DFT results

crystal; space group; theory; calculated smallest direct gap [eV]
SrScAgSSe2; Cmcm; r2SCAN; 1.569